[r2SCAN+rVV10] freestanding (111)-oriented HfO2 thin film 5 cation layers thick, cut from the ferroelectric orthorhombic Pca2_1 phase, polarization along c, NH3 adsorbed on both sides, 1 per side per 45 Å² surface cell (remark: not checked against measurements): energy of the crystal that it was cut from relative to the bulk monoclinic (P21/c) phase = 44.8 meV per cation
[LDA on r2SCAN+rVV10 geometries] a free-standing (110) film of 4 cation layers cut from tetragonal (P42/nmc) ZrO2, indexed on a 3.6 × 3.6 × 5.2 Å cell, bare, held to its symmetry (remark: not checked against measurements): energy of the crystal that it was cut from relative to the bulk monoclinic (P21/c) phase = 54.7 meV per cation
[LDA on r2SCAN+rVV10 geometries] slab model of the tetragonal Hf0.5Zr0.5O2 (101) surface (P42/nmc, free-standing, 5 cation layers), indexed with a = 3.6 Å, b = 3.6 Å, c = 5.2 Å, alternating Hf/Zr layers, coverage of 3 H2O per 45 Å² surface cell on each side (remark: not checked against measurements): energy of the crystal that it was cut from relative to the bulk monoclinic (P21/c) phase = 84.7 meV per cation